DFT results

rhombohedral Ta4TiSSe9 in R3m, No. 160 by rVV10 -> formation energy -0.8 eV per atom